Simulation summary

ωB97X-D3(BJ) run on Zn(CH3)2 + HI → Zn(CH3)I + CH4 TS (protolysis, gas phase), singlet pathway finished: length of the Zn-C bond being cleaved = 2.04 Å, order of the breaking zinc-carbon bond from Mayer analysis = 0.76, length of the H-I bond being cleaved = 1.80 Å, order of the breaking hydrogen-iodine bond from Mayer analysis = 0.61, distance between the Zn and I atoms of the bond being made = 2.91 Å, MBO of the forming Zn–I bond = 0.32
PBEsol + Boltzmann transport with a constant mean free path run on Na2PdH2 (I4/mmm), r2SCAN structure (remark: not checked against measurements) finished: orbital contribution to the transverse MR ratio (3-axis avg., B·λ = 100 T·nm) = 1.3 %, orbital contribution to the transverse MR ratio (3-axis avg., B·λ = 1000 T·nm) = 63 %, longitudinal orbital magnetoresistance Δρ/ρ at Bℓ = 100 T nm, averaged over three axes = 1.2 %, longitudinal orbital magnetoresistance Δρ/ρ at Bℓ = 1000 T nm, averaged over three axes = 31 %
B2GP-PLYP-D3(BJ)//ωB97X-D3(BJ) run on gas-phase dissociation W(CO)4(CNMe) → W(CO)4 + CNMe, CNMe: methyl isocyanide (remark: not checked against measurements) finished: BDE(0 K) = 2.28 eV
scalar-relativistic r²SCAN run on isolated neutral N–Zn diatomic system, lowest-energy state found, ratio of the interatomic potential to the unscreened nuclear repulsion (remark: not checked against measurements) finished: screening function χ at an internuclear separation of 0.4 Å = 0.111, screening function χ at an internuclear separation of 0.45 Å = 0.0875, screening function χ at an internuclear separation of 0.5 Å = 0.0691, screening function χ at an internuclear separation of 0.6 Å = 0.0443, screening function χ at an internuclear separation of 0.7 Å = 0.0297, screening function χ at an internuclear separation of 0.8 Å = 0.0204
LC-ωPBE-D3(BJ)/SMD//B3LYP-D4 with no outer waters run on YF2(H2O)6+ + F- = YF3(H2O)4 + 2 H2O (aqueous) (remark: the same calculation in ωB97M-V/SMD missed its lab check; the method's mean absolute error on like measurements is 8.8 log units) finished: decadic logarithm of the complexation constant at 25 °C = 15.2
rev-vdW-DF2 run on bond cleavage in Ta(NH)I2* yielding Ta(NH)I* + I* on ε-TaN(10-11) terminated by N atoms finished: transition-state Ta–I bond length for the bond being broken = 3.33 Å, rigid-slab imaginary frequency at the first-order saddle point, given as a positive number = 42 cm⁻¹, Bader charge on the adsorbate in the transition state (net) = -0.46 e, ZPE difference between transition state and initial state = -0.01 eV
harmonic transition-state theory on RPBE//rev-vdW-DF2 run on the reaction CH3CCHC(CH2)O* → CH3CCHCCH2* + O* on Sc/Si-terminated ScSi(010) (axes c < a < b) (remark: the program warned about an electronic state) finished: log₁₀(k_−1/s⁻¹), reverse step, per site with θ = 1 for each reacting adsorbate, T = 300 °C = 0.4
PBEsol + Landauer transport run on interstitial H at the asymmetric 52.2° grain boundary (3 -4 0)/(2 -11 10) (Σ75) in bcc Mo, site ranked 2 of 210 from the most stable by a learned potential, 0.67 solute atoms per nm² (remark: the same calculation in r2SCAN missed its lab check on pure metals' clean boundaries) finished: Δγ_GB (specific resistance change from the clean GB) = 0.010 fΩ m², Sharvin-corrected specific resistance = 0.916 fΩ m², mean electron reflection probability for incidence from the (3 -4 0) grain = 53.0 %, mean electron reflection probability for incidence from the (2 -11 10) grain = 52.3 %, ballistic Landauer conductance per unit area = 0.5751 ×10¹⁵ S/m²
LC-ωPBE-D3(BJ)/SMD//B3LYP-D4 run on reaction HBr + Ga(OH)2(NH2)(H2O) → NH3 + GaBr(OH)2(H2O) in aqueous solution, un-ionized molecules at 1 M in pure water, without explicit solvation (remark: checked against only a few measurements) finished: G(products) − G(reactants) at 25 °C = -26.1 kJ mol⁻¹
PBEsol on HSE06 geometries run on silicon, Cr–Ge defect pair (Cr_i–Ge_Si), charge +1, spin 5/2, about C2v symmetry, nucleus: Si with 4 Si at 2.33 to 2.42 Å and 1 Cr at 2.47 Å, 2.47 Å from the atom with the most spin, mean of 2 alike finished: local spin population from Voronoi analysis = 0.130 electrons
harmonic transition-state theory on r²SCAN+rVV10//rev-vdW-DF2 run on the reaction CH4* → CH3* + H* on Al-terminated γ-TiAl(110) (remark: the same calculation in rev-vdW-DF2 missed its lab check on barriers; a lower minimum than the products' lies just after the saddle; the slab's lower magnetic state isn't used) finished: log₁₀(k_−1/s⁻¹), reverse step, per site with θ = 1 for each reacting adsorbate, T = 300 °C = 0.4
ωB97M-V//ωB97X-D3(BJ) run on gas-phase reaction Si(CH3)3(N(CH3)2) + Si(NH2)(OSiH3)3 → Si(CH3)3(NHSi(OSiH3)3) + HN(CH3)2, second reactant: a molecular model of an amino group on oxide; surface modeled: silicon oxynitride (remark: not checked against measurements) finished: enthalpy change of the reaction at 298 K = -21.0 kJ mol⁻¹, Δ_rG(100 °C, 1 bar) = -10.5 kJ mol⁻¹, Δ_rG(200 °C, 1 bar) = -7.2 kJ mol⁻¹, Δ_rG(300 °C, 1 bar) = -3.8 kJ mol⁻¹, Δ_rG(400 °C, 1 bar) = -0.2 kJ mol⁻¹
transition-state theory on rev-vdW-DF2//r²SCAN+rVV10 run on bare Ru(0001) surface, reaction RuCpEt(CO)2 → Ru(C5H5)Et(CO)* + CO* (RuCpEt(CO)2 = dicarbonyl(cyclopentadienyl)(ethyl)ruthenium) at a full inhibitor layer of bis(dimethylamino)dimethylsilane (bound by SiMe2(NMe2)2 → SiC6H17N2* + ½ H2; 1.9 per nm²), 1.57 nm² surface unit cell, gas-phase pressure of 10 Pa (remark: not checked against measurements; an unconfirmed saddle; the inhibitors move aside, over an unknown barrier; the product can fall back, so it assumes a further step that takes 1 s; with estimated vibrations) finished: log10(r_net / s⁻¹) per site at 150 °C, competing reactions neglected = -14.5, log10(r_net / s⁻¹) per site at 250 °C, competing reactions neglected = -12.3, log10(r_net / s⁻¹) per site at 350 °C, competing reactions neglected = -11.4
ωB97M-V/SMD//B3LYP-D4 run on aqueous-phase rupture of the Sn–O linkage by H3PO4 in a tin-oxo photoresist modeled as the cluster Sn(CH3)(OH)2-OSn(OH)2CH3, extra explicit waters: 3, etchant: 1 M, path: new group binds to the metal first (remark: this method missed its lab check; no saddle was found, so a constrained structure stands in for it; includes the metal's uptake of water; the metal may hold too few waters; forms with a further bridge, which can be much lower, were left out) finished: electronic energy of the Sn–O bond-forming first transition state with respect to the separated reactants = -90.4 kJ mol⁻¹, electronic energy of TS3 (Sn-O bond cleavage) relative to the separated reactants = -95.9 kJ mol⁻¹
rev-vdW-DF2 run on SiN(C(CH3)(NCH3))(CH3) adsorbed on Si-terminated MnP-type RhSi(011) (axes b < a < c) finished: shortest adsorbate-to-substrate N–Si bond distance = 1.86 Å, shortest bond from adsorbate Si to surface Si = 2.41 Å, shortest adsorbate-to-substrate Si–Rh bond distance = 2.43 Å, longest C–N bond in the adsorbed species = 1.47 Å, r(C–C) within the adsorbate = 1.50 Å, N-Si bond length of the adsorbed species = 1.82 Å
PBE0-D3(BJ)//ωB97X-D3(BJ) run on dissociative ionization of gaseous C2H5F by electron impact to give rearranged CH2FCH2⁺, neutral H and 2 outgoing electrons, parent molecule: fluoroethane finished: thermochemical onset at 0 K = 11.92 eV
PBEsol ΔSCF on r²SCAN+rVV10 geometries run on (101) face of alpha-cristobalite SiO2 carrying 4.9 hydroxyls per square nanometre as single silanols, O atom (in C6H20HfN3O3Zr; bonded to H, Hf and Zr) of the adsorbed product of the step Hf-O-H* + Zr(NMe2)4 → Hf-O-Zr(NMe2)3* + HNMe2 (earlier: HfCl4 binds at O-H and loses Cl as HCl, then H2O replaces the grafted group's Cl with OH, releasing HCl (three times)), at a coverage of 0.61/nm² (remark: its lab check passed, but had no case like this; the product may have lower forms) finished: O 1s core ionization energy (relative to the vacuum level of the surface with no adsorbate, calibrated using one experimental peak) = 537.70 eV, O 1s relative binding energy (substrate line set to zero) = -0.24 eV
rev-vdW-DF2//r²SCAN+rVV10 run on CuCl(110), reaction Cu(CNCH3)2* + Cl* → Cu vacancy + CuCl(CNCH3)2(g) at a top Cu atom (originally bonded to 3 Cl), 1.60 nm² cell (remark: not checked against measurements; the whole slab distorted, so it may not be the real surface) finished: etch product desorption energy = 2.12 eV
r²SCAN-D4//PBE0-D3(BJ) run on the gas-phase reaction Zn(CH2Ph)Cl → ZnCl + CH2Ph (remark: the same calculation in ωB97M-V missed its lab check) finished: bond strength as the dissociation enthalpy at T = 298 K = 233.0 kJ mol⁻¹
LDA run on rutile-structured TiO2, (100) film at +1% biaxial strain, space group Pnnm, the ideal rutile cell's axes (remark: not checked against measurements) finished: a-axis length = 4.491 Å, cell parameter along the b axis = 4.597 Å, unit-cell dimension c = 2.948 Å, V_cell/Z = 30.44 Å^3
r²SCAN+rVV10 run on gaseous bis(cyclopentadienyl)strontium (SrCp2), C atom (bonded to H, 2 C and Sr; one of 10 alike), in the isolated-molecule limit finished: d_C-H = 1.08 Å, d(C–C) = 1.41 Å, d_C-Sr = 2.78 Å
optB88-vdW//rev-vdW-DF2 run on atomic N on the mixed Al/Co-terminated CoAl(110) surface (remark: the same calculation in rev-vdW-DF2 missed its lab check) finished: E_f (vs. NH3(g), H2(g)) = 0.01 eV
HSE06 on r²SCAN+rVV10 geometries run on vacancy of Ba paired with a vacancy of O at the 180° domain wall on (100) in tetragonal BaTiO3, with a and b clamped to SrTiO3, charge 0, defect at (0, 0, 0) and (-0.5, -0.5, 0) of the non-polar parent's cell, one defect per 65 Å² of wall (remark: not checked against measurements; the defect partly reverses its neighbours) finished: E_b to the domain wall (positive if attractive) = 0.059 eV, magnitude of the energy change of the defect from one domain to the other = 0.000 eV
r²SCAN+rVV10 run on short-circuited Pt(111)/wurtzite AlN(0001)/Pt(111) capacitor, monodomain ferroelectric 12 cation layers thick, fcc Pt constrained to its in-plane lattice, abrupt interfaces (remark: the same calculation in HSE06 missed its lab check; an electrode reconstructed) finished: electron barrier Φ_e at the interface with negative bound polarization charge = 3.48 eV, electron SBH at the interface on the head side of the polarization vector = 3.42 eV, p-type Schottky barrier with polarisation pointing away from the interface = 1.44 eV, φ_Bp at the interface where P points from the film into the electrode = 1.51 eV
DD-PBE0 on HSE06 geometries run on baddeleyite (zirconium dioxide), Cl on the O site, charge +2, spin 1/2, on the O site with 3 Zr at a mean 2.09 Å, about C1 symmetry, nucleus: Cl with 2 O at 2.40 to 2.60 Å and 4 Zr at 2.45 to 2.95 Å, part of the defect, 2.4 Å from the atom with the most spin (remark: this charge is never the stable one; the isotropic part lacks core polarization) finished: isotropic part of the ³⁵Cl hyperfine interaction = 45.7 MHz, anisotropic HFCC b for ³⁵Cl (A∥ = a_iso + 2b) = 33.5 MHz
LAK ΔSCF on r²SCAN geometries run on m-HfO2(010) between two W(110) contacts (5.6 extra O/nm²), W atom (bonded to 1 Cl at 2.58 Å and 10 W at 2.59 to 3.21 Å; bonded to the added Cl; in the electrode's outer plane) at Cl on O's site (2.1 Å into the monoclinic HfO2(010) from the electrode's outer plane) in a stack (remark: atoms' shifts narrowly missed their lab check; one small model of the interface; includes a wider rearrangement of the stack; atoms move off their sites) finished: W 4f core-level shift relative to the same atom in the defect-free structure = -0.48 eV
ωB97M-V//ωB97X-D3(BJ) run on the gas-phase ion-pair formation e⁻ + BI2 → BI⁺ + I⁻ + e⁻ (remark: not checked against measurements) finished: thermochemical onset at 0 K = 8.34 eV
LAK on r²SCAN geometries run on amorphous In-Ga-Zn oxide (In:Ga:Zn = 2:1:1), In atom (bonded to 5 O at 2.07 to 2.40 Å), defect-free, quenched sample 1 (remark: such values missed their lab check, which had only other elements; a learned potential made the glass) finished: ¹¹⁵In NQCC (C_Q) = 172 MHz
ωB97X-D3(BJ) run on oxidative addition (OA) saddle point of the gas-phase reaction Co(CO)3 + NH3 → CoH(NH2)(CO)3, via the spin-doublet route finished: length of the N-H bond being cleaved = 1.55 Å, order of the breaking nitrogen-hydrogen bond from Mayer analysis = 0.33, distance between the Co and N atoms of the bond being made = 1.91 Å, MBO of the forming Co–N bond = 0.70, distance between the Co and H atoms of the bond being made = 1.46 Å, MBO of the forming Co–H bond = 0.57
r²SCAN+rVV10 run on a-SiBCN (8 at.% H, Si28B24N54C8H10 supercell), reaction B-N + H2 → B-H + H-N of one molecule with one B-N bond, at one 1.55 Å bond picked for a low transition state, with the attacked B bonded to 3 N, and the leaving N to 2 B and 1 Si at angles of 105° and 118° to the bond, at the transition state (remark: the glass is a bond-switching model) finished: imaginary-mode wavenumber with the rest of the host held rigid = 160 cm⁻¹, B(attacked)–N(leaving) distance = 2.12 Å, distance between the attacked B and the attacking H of the molecule = 1.57 Å, H(attacking)–H(transferred) distance = 0.79 Å, leaving N–transferred H separation = 2.10 Å
r²SCAN with spin–orbit coupling + Boltzmann transport with a constant relaxation time run on lanthanum diiodide (I4/mmm), cell and coordinates from the r²SCAN meta-GGA (remark: the same calculation in r2SCAN missed its lab check on Hall coefficients for a constant mean free path; without dispersion, so weakly bound layers or chains may lie too far apart; the mean Hall coefficient's sign depends on the scattering that is assumed; so anisotropic that a polycrystal's value can lie far from the mean; numerically unsure, as it hardly conducts in one direction) finished: 295 K ordinary Hall coeff. (low field, B along a, − for electrons, + for holes) = -4.96 ×10⁻¹⁰ m³/C, low-field ordinary R_H (295 K, H ∥ c) = 6.76 ×10⁻¹⁰ m³/C, low-field ordinary Hall constant at 295 K, averaged over field directions (positive if hole-like) = -1.05 ×10⁻¹⁰ m³/C
r2SCAN run on a-InGaZnO4 (low density, 5.53 g/cc), Zn atom (bonded to 4 O; 3.85 Å from the defect) at an O vacancy (charge +2; the missing O was bonded to 2 In and 1 Ga; nearest metals In at 2.1 Å, In at 2.5 Å, Ga at 2.6 Å, Ga at 3.2 Å and Zn at 3.6 Å) (remark: not checked against measurements; a learned potential made the glass; includes a lasting rearrangement of the glass; without the cell's charged background, about 0.2 eV higher per unit of positive charge; with the core hole its sign may differ) finished: initial-state zinc 1s core-electron binding energy minus its mean value in the film without defects = 0.01 eV, ΔE_B(Zn 1s, initial state) with respect to the same site in the defect-free cell = -0.16 eV